At the PBE+D3(BJ) level, BiSbSe2Te [#12] shows an average interlayer spacing of 9.600 Å.